DFT results

Pb₂RuNbO₆ in P4/mcc by r²SCAN → calculated band gap 0.0 eV
NiFe in Pm-3m by GGA-PBE → formation energy 0.1 eV per atom